{"formula": "aqueous-phase H2O2/NH3 oxidation of the Si–Si bond in a Si(SiH3)(OH)2-SiH3 cluster representing silicon", "case": "3 further explicit waters, etchant at 1 mol/L, its parts already together, multistep oxidation", "xc": "PBE0-D3(BJ)/SMD//B3LYP-D4", "remark": "this method missed its lab check", "complexation free energy at 25 °C (reactant complex minus separated reactants) [kJ mol⁻¹]": 7.9, "ΔG‡(TS1) vs. separated reactants (Si–O formation, 25 °C) [kJ mol⁻¹]": 52.9, "free energy of the adduct intermediate relative to the isolated reactants at 25 °C [kJ mol⁻¹]": 27.6, "ΔG(TS2) vs. separated reactants (Si–O formation, Si–Si and O–O scission, H transfer, 25 °C) [kJ mol⁻¹]": 35.8, "G(product complex) − G(separated reactants) at 25 °C [kJ mol⁻¹]": -511.6}
{"formula": "orthorhombic HZO", "sg": "Cmmm, no. 65", "case": "Ga(Zr) defect", "xc": "r2SCAN with HSE06 band edges + a polaron self-interaction correction", "remark": "such peaks were too low in GaN; this method missed its lab check on levels", "peak photon energy emitted if electron capture by the 0 charge state is radiative [eV]": 3.22}